Simulation summary

crystal	symmetry	case	theory	remark	E_surf [J/m²]
trigonal GaAlBi2	P3m1	(11-20)-oriented surface, 4.5-Å-thick slab	RPBE	doubtful: it includes the strain energy of another functional's geometry	0.18
chalcopyrite copper gallium sulfide	I-42d	(110)-oriented surface, 7.5-Å-thick slab	PET-OMat-S (machine-learned potential)	-	0.41
orthorhombic Al2InGaTe3Se	Immm	(010)-oriented surface, 8.8-Å-thick slab	PET-OMat-S (machine-learned potential)	-	0.17
orthorhombic titanium monosilicide (TiSi)	Cmmm	(100)-oriented surface, 7.2-Å-thick slab	LDA	doubtful: it includes the strain energy of another functional's geometry	1.89